First-principles data

[Hf(C6H5O3)(OH)(H2O)4]2+ (solvent: water) (pentagonal bipyramidal, singlet, ligand bound by 1 carbonyl O and 1 phenolic O; ligand, in any protonation state: maltolate) was studied in ωB97M-V/SMD//B3LYP-D4 with no outer waters, where its Wiberg bond order from hafnium to the ligand's phenolic O equals 0.60, its WBO(Hf–O, ligand carbonyl) equals 0.49, its hafnium–hydroxo Wiberg bond order (WBO) equals 1.05, its smallest Wiberg bond order among the Hf–OH2 bonds equals 0.34 and its maximum hafnium–water bond order (Wiberg) equals 0.38.